Simulation summary

Q: What does r2SCAN+U+rVV10 give for K3Ag2MnBr9 (P-3m1)?
A: The average volume per atom is 29.8 Å³/atom.